Task: estimate the HSE06 on r2SCAN geometries result for an O atom (bonded to 4 In at 2.02 to 2.33 Å) in In2O3 in the amorphous phase (defect-free quenched configuration #5) (remark: such values missed their lab check; a learned potential made the glass; the sign means little, as η is near 1).
Answer: ¹⁷O QCC (C_Q) -1.98 MHz

Q: What does PBEsol ΔSCF on r2SCAN+rVV10 geometries give for a C atom (in C9H23HfN3; bonded to H, N and C) of the adsorbed product of the step O-Hf(NEtMe)3* + O → O-Hf(NEtMe)2(NMeCHMe)* + OH (earlier: Hf(NEtMe)4 binds at O-H and loses NEtMe as HNEtMe) on hydroxylated monoclinic HfO2(-111), with 2.3 terminal OH and 2.3 bridging OH per nm² (coverage 0.76 per nm²) (remark: its lab check passed, but had no case like this; the product may have lower forms; about the mean of a spin-split line)?
A: The binding energy E_b of the carbon 1s level with respect to the vacuum level of the surface without adsorbates (calibrated to one measured line) is 289.58 eV.

Task: estimate the LAK on r2SCAN geometries result for an O atom (bonded to 1 Ga and 2 Zn; to 1 Ga and 3 Zn without the defect; 2.89 Å from the defect) at an O vacancy (charge +2; the missing O was bonded to 1 Ga and 3 Zn; nearest metals Zn at 2.2 Å, Ga at 2.3 Å, Zn at 2.5 Å, Zn at 2.6 Å and Ga at 3.1 Å) in a-InGaZnO (In:Ga:Zn = 1:3:6) (remark: such values missed their lab check; a learned potential made the glass; includes a lasting rearrangement of the glass).
Answer: ¹⁷O QCC (C_Q) 3.64 MHz

Task: estimate the PBE0-D3(BJ) on r2SCAN+rVV10 geometries result for the reaction Si-Si + HCl → Si-Cl + H-Si of one molecule with one Si-Si bond in hydrogenated amorphous silicon, with 10% H (modelled as H12Si108) (at one 2.41 Å bond picked as typical, with the attacked Si bonded to 4 Si, and the leaving Si to 4 Si at angles of 90°, 107° and 118° to the bond) (remark: the same calculation in r2SCAN+rVV10 missed its lab check on reaction energies; a learned potential made the glass; some cells of the glass have a lower form).
Answer: E(product) − E(empty glass) − E(free molecule) -0.76 eV

Q: What does DFT (r2SCAN) give for S-substituted InSb (F-43m, 1.56% S occupancy on the Sb site, 2.3×10²⁰ cm⁻³) (neutral dopants in a periodic supercell, lattice constants fixed at the undoped r2SCAN+rVV10 values, without SOC) (remark: the same calculation in HSE06 missed its lab check; the sampled k-points may miss some valleys)?
A: The absorption-edge upshift ΔE (undoped host + jellium, same electron concentration n) is 0.886 eV, the m*_e,opt of the undoped host at matched carrier density with jellium compensation is 0.160 m_e and the unscreened ħω_p (undoped host, same electron count, jellium background) is 1.39 eV.

Task: estimate the HSE06 on r2SCAN+rVV10 geometries result for polar orthorhombic (Pca21) ZrO2 with Sr on 6.25% of the cation sites and compensating vacancies on 3.12% of the O sites ((111) film at -2% biaxial strain, one quasi-random Zr30Sr2O62 cell, uniform polarization reversal through the tetragonal structure) (remark: not checked against measurements; the tetragonal structure is distorted; the reversed state isn't stable).
Answer: barrier for reaching the tetragonal structure 15.8 meV per formula unit

Q: What does LAK with a full core hole on r2SCAN geometries give for an O atom (neighbours Ga at 1.83 Å (which has 4 O), Ga at 1.87 Å (4 O), Ga at 1.91 Å (5 O); 3.2 Å from the defect) at an O vacancy (charge +2; the missing O was bonded to 3 Ga; nearest metals Ga at 1.8 Å, Ga at 2.1 Å, Ga at 2.4 Å, Ga at 2.8 Å and Ga at 3.3 Å) in amorphous Ga2O3 (1 eV broadening, energy scale calibrated to ZnO's measured peak) (remark: not checked against measurements; a learned potential made the glass; the structure isn't a minimum in HSE06; includes a lasting rearrangement of the glass)?
A: The height of the only peak in the O K-edge absorption cross-section is 1.19 Mb.

Task: estimate the RPBE on r2SCAN geometries result for Be diffusion by exchange with a vacancy in Ti5Si3 (P63/mcm, No. 193) (Ti-site species + V_Ti pair, chemical-potential range cut off by elemental precipitation or spontaneous vacancies, stability against other compounds not imposed) (remark: the same calculation in r2SCAN missed its lab check; an upper bound; diffusion in real samples may be far faster).
Answer: E_a for diffusion, equilibrium c_v, Ti-rich 4.94 eV and E_a for diffusion, equilibrium c_v, Si-rich 3.74 eV